isolated neutral Cl–Ag atom pair, lowest state found, referenced to the free atoms
functional: scalar-relativistic LDA
remark: not checked against measurements
interaction energy (0.6 Å apart): 831.9 eV
interaction energy (0.7 Å apart): 501.1 eV
interaction energy (0.8 Å apart): 294.8 eV
interaction energy (0.9 Å apart): 175.6 eV
interaction energy (1 Å apart): 107.3 eV
interaction energy (1.1 Å apart): 66.93 eV

an isolated pair of neutral Co and Tc atoms, lowest electronic state found, relative to the separate atoms
functional: scalar-relativistic PBE0
remark: not checked against measurements
interaction energy (1.2 Å apart): 34.88 eV
interaction energy (1.3 Å apart): 19.70 eV
interaction energy (1.4 Å apart): 10.95 eV
interaction energy (1.5 Å apart): 6.080 eV
interaction energy (1.6 Å apart): 3.058 eV
interaction energy (1.8 Å apart): 0.098 eV

an isolated pair of neutral Zn and La atoms, lowest electronic state found, relative to the separate atoms
functional: scalar-relativistic ωB97M-V
remark: not checked against measurements
interaction energy (2.2 Å apart): 1.676 eV
interaction energy (2.4 Å apart): 0.578 eV
interaction energy (2.6 Å apart): 0.065 eV

isolated neutral Cl–Te atom pair, lowest state found, referenced to the free atoms
functional: scalar-relativistic Hartree-Fock
remark: not checked against measurements
interaction energy (1.2 Å apart): 74.53 eV
interaction energy (1.3 Å apart): 50.03 eV
interaction energy (1.4 Å apart): 32.77 eV
interaction energy (1.5 Å apart): 20.84 eV
interaction energy (1.6 Å apart): 12.75 eV
interaction energy (1.8 Å apart): 3.791 eV

isolated neutral Be–Ne atom pair, lowest state found, referenced to the free atoms
functional: scalar-relativistic ωB97M-V
remark: not checked against measurements
interaction energy (0.05 Å apart): 8352.8 eV
interaction energy (0.07 Å apart): 5366.2 eV
interaction energy (0.1 Å apart): 3236.2 eV
interaction energy (0.125 Å apart): 2290.3 eV
interaction energy (0.15 Å apart): 1688.0 eV
interaction energy (0.2 Å apart): 995.8 eV

isolated neutral He–F atom pair, lowest state found, referenced to the free atoms
functional: scalar-relativistic PBE0
remark: not checked against measurements
interaction energy (2 Å apart): 0.050 eV
interaction energy (2.2 Å apart): 0.013 eV

neutral Ca atom interacting with a second neutral Ca atom in vacuum, lowest state found, referenced to the free atoms
functional: scalar-relativistic CCSD(T)
remark: not checked against measurements; less sure, as one determinant describes the pair poorly
interaction energy (0.25 Å apart): 5007.5 eV
interaction energy (1.6 Å apart): 14.06 eV
interaction energy (3.25 Å apart): 0.509 eV
interaction energy (3.5 Å apart): 0.206 eV
interaction energy (3.75 Å apart): 0.047 eV

neutral Rb atom interacting with a second neutral Rb atom in vacuum, lowest state found, referenced to the free atoms
functional: scalar-relativistic ωB97M-V
remark: not checked against measurements
interaction energy (3.5 Å apart): -0.411 eV